Simulation summary

r²SCAN run on reduced-density amorphous InGaZnO₄ (ρ = 5.53 g cm⁻³), O atom (bonded to 2 In and 1 Ga; 2.79 Å from the defect) at interstitial H (charge -1; as H on metal; nearest metals In at 1.7 Å, Ga at 2.9 Å, In at 2.9 Å, Ga at 3.4 Å and Ga at 3.5 Å) (remark: such values missed their lab check; a learned potential made the glass; usually not the lowest form at this charge; includes a lasting rearrangement of the glass) finished: quadrupole coupling C_Q of ¹⁷O = 4.08 MHz, field-gradient asymmetry η = 0.20
HSE06 on r²SCAN geometries run on In-Ga-Zn oxide (amorphous, 4:2:3 metal atomic ratio), O atom (neighbours Ga at 1.93 Å (which has 4 O), Zn at 1.94 Å (3 O), Zn at 2.00 Å (4 O), Zn at 2.16 Å (4 O); 2.61 Å from the defect) at an O vacancy (charge +2; the missing O was bonded to 2 In and 2 Zn; nearest metals Zn at 2.3 Å, In at 2.5 Å, Zn at 2.6 Å, In at 3.1 Å and In at 3.3 Å) (remark: such values missed their lab check; a learned potential made the glass) finished: quadrupole coupling C_Q of ¹⁷O = 2.06 MHz, field-gradient asymmetry η = 0.54